SevenNet-l3i5 (machine-learned potential) gives Li2CdSiSe2STe (Cm, no. 8) (ε_biax = +2.4% in the (001) plane, all other strains zero) a ΔE vs. the undeformed cell of 6.481 meV per atom and a half-trace of the in-plane stress tensor (compression negative) of 1.633 GPa.